Computed values

PdCu7In4 (space group P-3m1) was studied in r2SCAN, where its formation enthalpy equals -0.05 eV per atom.